First-principles data

Within HSE03, Ca₂Rh₂SiGeN₂ (P2₁/m) is found to have an atomic volume of 16.1 Å³/atom. Within r2SCAN, the point defect Va_V[0] in TaVB₃ (Cmcm) (50-atom cell) is found to have an average displacement of first-nearest-neighbor atoms away from the defect site of -0.014 angstrom and a maximum host-atom displacement of 0.068 angstrom. Within r2SCAN, the point defect Y_Ca[0] (8-fold site) in Ca₃YPt₄ (I4/mmm) (32-atom cell) is found to have an average displacement of first-nearest-neighbor atoms away from the defect site of -0.054 angstrom and a maximum host-atom displacement of 0.056 angstrom. Ir4Ni (I4/m) was studied in PBEsol, where its average DOS within approximately ±0.4 eV of the Fermi level equals 1.167 states/eV per atom. Within PBEsol+DMFT, the (110) surface of Sc5CoGa4 (P4/mmm) (6.8 Å film) is found to have a largest long-lived d-shell local moment in the paramagnetic state of 0.617 μB, a largest instantaneous d-electron local moment of 1.545 μB and a quasi-particle mass in units of the bare band mass of 1.113. an Ag₂AlTe₃(010) slab (Cc) (6.6 Å film) was studied in LDA (remark: doubtful: it includes the strain energy of another functional's geometry), where its surface energy σ equals 0.46 J m⁻². Within PBEsol, the (001) surface of Fe6CoPd5 (Immm) (11.2 Å film) is found to have an E_vac − EF of 4.70 eV. Within HSE06, a FeIr₅(010) slab (Cm) (4.1 Å film) is found to have a calculated band-gap energy of 0.00 eV. Within HSE06, the point defect Co_Ir (next to 6 Ga and 7 Ir) in Ir₂Ga (P2/m) (1 in 16) is found to have a substitution energy E_sub of 1.05 eV. a RbAgF₂(10-10) slab (R-3m) (4.7 Å film) was studied in HSE03, where its calculated smallest direct gap equals 3.283 eV. Within PET-OMat-S+D3(BJ) (machine-learned potential), Mo substituting for In (site 1 of 3) in In7Te10 (R32) (1 in 14) is found to have a substitution energy E_sub of 2.94 eV. Within HSE06, a SrCaNF(11-20) slab (R3m) (5.4 Å film) is found to have a valence band maximum below the vacuum level of 2.85 eV. Within PBEsol, Ti₄C₂AsP (P-6m2) (remark: without LO-TO splitting) is found to have a highest optical phonon frequency at Γ of 597 cm-1. A (110)-oriented film of La₂Sc (about 10 Å thick) was studied in mBEEF, where its calculated band-gap energy equals 0.00 eV. Within r2SCAN, a RuNi₅(010) slab (Pmmn) (7.5 Å film) is found to have a surface energy σ of 2.38 J m⁻². The point defect Bi_Pd in Pd₃In (Pm-3m) (1 in 24) was studied in TM, where its average DOS within approximately ±0.4 eV of the Fermi level equals 0.502 states/eV per atom.